First-principles data

compound, space group, theory, remark, formation energy per atom [eV/atom], measured
monoclinic In3AlN3As, Cm, N12, -, 0.06, -
tetragonal Ti4WGa3, P4/mmm, DFT-HSE06, doubtful: it includes the strain energy of another functional's geometry, -0.39, -
GaAlB2As4, Pm, PET-OMat-S (machine-learned potential), -, 0.02, -
BaSr2Tl4O9, R32, DFT (LDA), doubtful: it includes the strain energy of another functional's geometry, -1.72, -
NbPSe, Immm, DFT-PBEsol, -, -0.82, -
hexagonal Ti4CuGaN2, P-6m2, DFT (LDA), -, -1.31, -
WNi2Al3, P4/mmm, PET-OMat-S (machine-learned potential), -, -0.40, -
orthorhombic W2Mo2Ru3Pt, Cmm2, optB88-vdW, -, -0.07, -
monoclinic Cd2GaAl, C2/m, DFT-r2SCAN, -, 0.13, -
orthorhombic InGaB2N4, Amm2, DFT-PBEsol, doubtful, -0.31, -
cubic CoSnSb, F-43m, SCAN, -, 0.01, -
rhombohedral Na2InSbBr6, R3, MS2, doubtful: it includes the strain energy of another functional's geometry, -1.08, -
CaLa2Ga, P4mm, DFT-r2SCAN, -, -0.26, -
triclinic Ga6N2P2SbAs, P1, DFT-r2SCAN, -, -0.28, -
trigonal Nb4ZrS9Te, P3m1, HSE06+D3(BJ), -, -1.24, -
monoclinic Cs6B2S5O, Pm, MACE-MPA-0 (machine-learned potential), -, -1.20, -
GaSeBr, P21/m, r2SCAN+D3(BJ), -, -0.90, -
tetragonal MgCdHg2Se4, I-42m, DFT-PBEsol, -, -0.53, -
tetragonal AgAlSnS4, I-4, DFT-r2SCAN, -, -0.73, -
In3Ga2AlSb6, P3m1, r2SCAN+SOC, doubtful: it includes the strain energy of another functional's geometry, -0.21, -
BaCa2Pb3S6, C2/m, MS0, doubtful: it includes the strain energy of another functional's geometry, -1.39, -
orthorhombic CaS3, Aea2, DFT-r2SCAN, -, -1.15, -
orthorhombic Au3SF2, Immm, vdW-DF2, -, -0.52, -
6R-PbI2, R-3m, r2SCAN+rVV10, -, -1.00, "PbI2 (P-3m1): formation enthalpy = -175.48 kJ/mol, or -0.60624 eV/atom (298 K)"
rhombohedral CdBiSbTe, R3m, DFT-HSE06, -, -0.17, -
cubic Ca2Ta2O7, Fd-3m, SevenNet-l3i5 (machine-learned potential), -, -3.04, -
tetragonal Zn2GeSiP4, I-4, r2SCAN+D3(BJ), -, -0.34, -
monoclinic Ba2Ag5YSe5S, Cm, r2SCAN+rVV10, -, -1.20, -
orthorhombic HgZn3SeTeS2, Pmm2, PET-OMat-S (machine-learned potential), -, -0.53, -
monoclinic K3CrMo2O6, C2/m, vdW-DF-C09, not the ground state; doubtful: it includes the strain energy of another functional's geometry, -1.93, -
orthorhombic Ca2Zn4Al3Ga, C222, DFT-r2SCAN, -, -0.35, -
monoclinic MgZn5S2Te4, Cm, DFT-HSE06, -, -0.79, -